First-principles data

r2SCAN+D3(BJ)-ATM run on ordered Cd0.5Hg0.5S (Pmc2_1, No. 26) finished: maximum phonon frequency at Γ (simulation cell) = 296.0 cm-1